DFT results

crystal, symmetry, case, method, result
orthorhombic InGaN2, Pmn21, uniaxial [010] strain of -2%, MACE-MPA-0 (machine-learned potential), volume 13.6 Å³ per atom
tetragonal HgH2, P42/mnm, -, PBE+D4, elastic constant C11 10.28 GPa; elastic constant C12 12.83 GPa; elastic constant C13 8.09 GPa; elastic constant C33 13.09 GPa; elastic constant C44 6.09 GPa